Formula	Space group	Theory	avg. imaginary dielectric constant from band-to-band transitions (800–2500 nm)	Average 700–1350 nm optical absorption per particle volume for a small spherical nanoparticle in water [μm² per μm³]	Average 400–700 nm optical absorption per particle volume for a small spherical nanoparticle in water [μm² per μm³]
Sc$_4$RhIn	F$\bar{4}$3m, No. 216	DFT-r2SCAN	40.8	5.3	17.6
Lu$_5$Co$_2$B$_6$	R$\bar{3}$m, No. 166	DFT-r2SCAN	16.6	3.78	10.0
Hf6PtAl2	P-62m	DFT-r2SCAN	25.1	5.7	12.3
Sc$_5$Sb$_4$S	I4/m, No. 87	DFT-r2SCAN	10.4	5.8	13.4
Ca$_3$IrSi$_3$	Cmcm, No. 63	DFT-r2SCAN	14.5	5.8	17.4
Sr$_2$PtGa	R3m, No. 160	DFT-r2SCAN	19.3	12.4	41.7
Mg$_4$Au$_2$In$_5$	P2/m, No. 10	DFT-r2SCAN	75.4	1.48	8.2
YAu$_2$Si$_2$	I4/mmm, No. 139	DFT-r2SCAN	24.4	6.1	13.1